Calculated properties

Formula, Symmetry, Case, Method, Remark, Result
Nb3W2Mo4, P-3m1, -, PET-MAD-S 1.6 (machine-learned potential), -, frequency of the lowest Γ-point optical mode (negative values denote imaginary frequencies) 97.33 cm⁻¹
SrCaGe, F-43m, "Na substituting for Ca, 1 in 8", DFT-r2SCAN, -, theoretical HOMO-LUMO gap 0.000 eV
triclinic CuHgF5, "P-1, triclinic", "neutral missing Hg atom (V_Hg), 28-atom cell", DFT-PBEsol, -, average outward relaxation of the first-neighbor shell around the defect 0.157 angstrom; greatest distance moved by any host atom 0.421 angstrom
cubic CoNiCuSi, "F-43m, cubic", "Au at the Co position (Au_Co), 1 in 8", DFT-PBEsol, -, mean density of states in a window of roughly ±0.4 eV centred on EF 0.620 states/eV per atom; spin polarization ratio near the Fermi energy -3.74 %; highest spin moment of any atom 0.373 μ_B
tetragonal Mg2Sc2Cu, "I4/mmm, tetragonal", "neutral native Mg interstitial (Mg_i), 25-atom cell, from the pure elements", DFT-r2SCAN, -, ΔEf 2.1 eV
cubic ScPdNi4, "F-43m, cubic", "neutral missing Sc atom (V_Sc), 24-atom cell, from the pure elements", TM, doubtful: it includes the strain energy of another functional's geometry, ΔEf 5.5 eV
tetragonal La2Pt3Al4Sn, "P-4m2, tetragonal", "neutral Al on the Pt site (Al_Pt) (4-fold site), 30-atom cell, from the pure elements", PET-OMat-S (machine-learned potential), -, ΔEf 1.4 eV
LaAl2Ge2, -, "slab cut parallel to the (11-20) plane, about 8 Å thick", DFT-HSE06, -, theoretical VBM–CBM gap 0.0 eV
Au5Ag6Ga, -, "(001) film, about 12 Å thick ({110} on the underlying tetragonal axes), with Li for the outermost Ag", HSEsol, -, theoretical VBM–CBM gap 0.0 eV
orthorhombic MgZn2O3 (100), "Pmn21, orthorhombic", 9.7 Å film, AM05, -, CBM depth below vacuum 3.6 eV
orthorhombic ZnGeO3 (zinc metagermanate), "Pnma, orthorhombic", -, rigid-ion Morse (force field), -, compression modulus 214 GPa
cubic NbNiCuAl (110), "F-43m, cubic", 6.3 Å film, DFT-HSE06, -, work function φ 4.6 eV
cubic TaMo15, "Pm-3m, cubic", "neutral missing Mo atom (V_Mo) (site 2 of 4), 32-atom cell, Ta-rich", DFT-HSE06, doubtful: it includes the strain energy of another functional's geometry, ΔEf 4.0 eV
Mg5Bi, -, "slab cut parallel to the (10-10) plane, about 8 Å thick ({11-20} on the underlying hexagonal axes), with In for the outermost Mg", DFT (LDA), doubtful, mean density of states in a window of roughly ±0.2 eV centred on EF 0.386 states/eV per atom
tetragonal Be2SnSiP4 (100), "I-4, tetragonal", 7.8 Å film, SCAN+rVV10, doubtful: it includes the strain energy of another functional's geometry, E_surf 1.4 J/m^2
cubic ZrCo2Al, "Fm-3m, cubic", -, PBEsol+DMFT, -, largest local d moment surviving at long times in the paramagnet 0.401 μ_B; largest instantaneous d-shell magnetic moment 1.442 μ_B
monoclinic Ag2Al (010), "Cm, monoclinic", 4.4 Å film, DFT-HSE06, -, theoretical VBM–CBM gap 0.0 eV
MnFe2Ni3, Amm2, -, DFT-PBEsol, -, compression modulus 133 GPa
La2PdZn, P21/m, "(110) surface, 10.6 Å film", DFT-PBEsol, -, work function φ 3.8 eV
trigonal Pb2SnSe2Te, "P3m1, trigonal", "neutral missing Se atom (V_Se) (next to 3 Pb and 3 Sn), 24-atom cell, from the pure elements", WC, doubtful: it includes the strain energy of another functional's geometry, ΔEf 2.7 eV
BaPdAg2Ga4, R-3m, -, r2SCAN+D3(BJ)-ATM, -, mean density of states in a window of roughly ±0.2 eV centred on EF 0.394 states/eV per atom
monoclinic Ba2VO4, "P21/c, monoclinic", "Se at the O position (Se_O) (site 3 of 4), 1 in 16", B3PW91, -, theoretical HOMO-LUMO gap 2.297 eV; net spin magnetisation per cell 4 μ_B; highest spin moment of any atom 0.893 μ_B
Sn8C4AsPSe2, Imm2, -, HSE12, -, theoretical VBM–CBM gap 0.0 eV
tetragonal V5Cr4Ni (110), "P4/mmm, tetragonal", 8.2 Å film, DFT-PBEsol, -, E_surf 3.0 J/m^2